DFT results

When YScN2 in C2/m (+1.6% uniaxial strain along [100]) is calculated with SevenNet-0 (machine-learned potential), the lowest optical phonon frequency at Γ (imaginary shown as negative) is 139.4 cm^-1.
We ran DFT-PBEsol on In4Te5O in Cm, no. 8 and found that its lowest optical phonon frequency at Γ (imaginary shown as negative) is 15.17 cm^-1.
When WMo2N3 (tungsten molybdenum nitride) in P63/mmc, no. 194 is calculated with PET-OMat-S (machine-learned potential), the lowest optical phonon frequency at Γ (imaginary shown as negative) is 73.57 cm^-1.
When ZrTi2N3 (zirconium titanium nitride) in I4/mmm, no. 139 is calculated with PET-MAD-S 1.6 (machine-learned potential), the lowest optical phonon frequency at Γ (imaginary shown as negative) is 160.8 cm^-1.
When CdInGaTe4 (cadmium indium gallium telluride) in P222, no. 16 is calculated with PBEsol+D3(BJ), the lowest optical phonon frequency at Γ (imaginary shown as negative) is 40.96 cm^-1.
We ran PET-MAD-S 1.6 (machine-learned potential) on Cu2Ga3Al3 in P-4m2 and found that its lowest optical phonon frequency at Γ (imaginary shown as negative) is 17.68 cm^-1.
We ran DFT-PBEsol on Heusler TiFe2Sn ((001) in-plane biaxial strain of -1.5%) and found that its lowest optical phonon frequency at Γ (imaginary shown as negative) is 228.0 cm^-1.
We ran DFT-PBE on ordered MgZr0.5Hf0.5O3 in P4/mmm, no. 123 and found that its lowest optical phonon frequency at Γ (imaginary shown as negative) is -298.8 cm^-1.
We ran DFT (r2SCAN) on B4Sb3P in P-43m, no. 215 and found that its lowest optical phonon frequency at Γ (imaginary shown as negative) is 137.8 cm^-1.
When ordered Si0.5Ge0.5 in Pmma, no. 51 (uniaxial strain ε = +1.2% along [001]) is calculated with DFT-PBE, the lowest optical phonon frequency at Γ (imaginary shown as negative) is 100.2 cm^-1.
We ran DFT-PBE on ordered KCl0.5Br0.5 in P4/mmm, no. 123 (P = 4.5 GPa) and found that its lowest optical phonon frequency at Γ (imaginary shown as negative) is 37.10 cm^-1, its mean high-frequency relative permittivity is 2.619, its long-wavelength index of refraction (isotropic average) is 1.619 and its birefringence n_∥ − n_⊥ relative to the optic axis is -0.003.
When CsCaH3 in Pm-3m (+1% biaxial strain in the (111) plane) is calculated with DFT (LDA), the lowest optical phonon frequency at Γ (imaginary shown as negative) is 114.0 cm^-1, the mean high-frequency relative permittivity is 3.804, the long-wavelength index of refraction (isotropic average) is 1.950 and the birefringence n_∥ − n_⊥ relative to the optic axis is 0.002.
When Ru2PtCuAl2 intermetallic in P4mm, no. 99 is calculated with SevenNet-0 (machine-learned potential) (remark: not the ground state), the lowest optical phonon frequency at Γ (imaginary shown as negative) is 76.18 cm^-1.
We ran PET-MAD-S 1.6 (machine-learned potential) on HfTeF2 in P4/mmm, no. 123 (+2% (001) biaxial strain, out-of-plane dimension fixed) and found that its lowest optical phonon frequency at Γ (imaginary shown as negative) is 38.78 cm^-1.
When niobium arsenide in I41md, no. 109 ((001) in-plane biaxial strain of +2%) is calculated with PET-OMAD-S (machine-learned potential), the lowest optical phonon frequency at Γ (imaginary shown as negative) is 137.1 cm^-1.
We ran MACE-MPA-0 (machine-learned potential) on ordered In0.5GaAl0.5O3 in Cm, no. 8 and found that its lowest optical phonon frequency at Γ (imaginary shown as negative) is 88.20 cm^-1.
We ran GFN1-xTB (tight binding) on In5NP4 in R3m, no. 160 and found that its lowest optical phonon frequency at Γ (imaginary shown as negative) is 31.56 cm^-1.
We ran DFT-PBEsol on Ti2GeO6 in C222, no. 21 (uniaxial strain ε = +1.2% along [100]) and found that its lowest optical phonon frequency at Γ (imaginary shown as negative) is -33.71 cm^-1, its mean high-frequency relative permittivity is 3.235 and its long-wavelength index of refraction (isotropic average) is 1.799.
We ran DFT-PBEsol on rock-salt scandium nitride (+3.38% [110]/[001] shear strain) and found that its lowest optical phonon frequency at Γ (imaginary shown as negative) is 294.7 cm^-1.
When an atomically thin sheet of ZIS is calculated with PET-MAD-S 1.6 (machine-learned potential), the lowest optical phonon frequency at Γ (imaginary shown as negative) is 16.91 cm^-1.
We ran PBE+D3(BJ) on ordered ScTeCl0.5I0.5 in P3m1, no. 156 and found that its lowest optical phonon frequency at Γ (imaginary shown as negative) is 24.65 cm^-1.
When TiAlC2 (titanium aluminum carbide) in P4/mmm, no. 123 is calculated with PET-OMAD-S (machine-learned potential), the lowest optical phonon frequency at Γ (imaginary shown as negative) is 146.5 cm^-1.
When Li6CdZn in R-3m is calculated with MACE-MPA-0 (machine-learned potential), the lowest optical phonon frequency at Γ (imaginary shown as negative) is 57.77 cm^-1.
We ran DFT (LDA) on 6R-lead(II) iodide and found that its lowest optical phonon frequency at Γ (imaginary shown as negative) is 67.02 cm^-1.
We ran PET-OMAD-S (machine-learned potential) on palladium ditelluride in Pa-3, no. 205 and found that its lowest optical phonon frequency at Γ (imaginary shown as negative) is 51.10 cm^-1.
When K2NaCl3 (potassium sodium chloride) in P-3m1, no. 164 ((0001) in-plane biaxial strain of -2.4%) is calculated with DFT-PBE, the lowest optical phonon frequency at Γ (imaginary shown as negative) is 73.84 cm^-1, the mean high-frequency relative permittivity is 2.391, the long-wavelength index of refraction (isotropic average) is 1.546 and the birefringence n_∥ − n_⊥ relative to the optic axis is 0.010.
When nickeline (nickel arsenide) in P63/mmc, no. 194 (P = 5 GPa) is calculated with DFT-PBEsol, the lowest optical phonon frequency at Γ (imaginary shown as negative) is 129.6 cm^-1.
We ran DFT-PBEsol on HfPtSi in Pnma (+0.5% biaxial strain in the (001) plane) and found that its lowest optical phonon frequency at Γ (imaginary shown as negative) is 72.95 cm^-1.
We ran DFT-PBE on a sheet of InS (-1.5% uniaxial strain in its plane, at right angles to a shortest lattice vector) and found that its lowest optical phonon frequency at Γ (imaginary shown as negative) is 43.37 cm^-1.
We ran DFT-PBE on GaBP2 in R3m, no. 160 and found that its lowest optical phonon frequency at Γ (imaginary shown as negative) is 72.66 cm^-1.
We ran DFT-PBE on Ge3C in P3m1 and found that its lowest optical phonon frequency at Γ (imaginary shown as negative) is -315.5 cm^-1.
We ran PET-MAD-S 1.6 (machine-learned potential) on lanthanum yttrium oxide in P3m1, no. 156 ((0001) in-plane biaxial strain of +2%) and found that its lowest optical phonon frequency at Γ (imaginary shown as negative) is 107.5 cm^-1.